Calculated properties

Calculations on ScBiSe3 in P21/m with DFT (r2SCAN) yield an effective mass of electrons of 0.66 mₑ.
With optB88-vdW, we obtain for tetragonal Al3Ni2V in P4/mmm an electronic density of states near the Fermi level (within about 0.2 eV) of 0.464 states/eV per atom.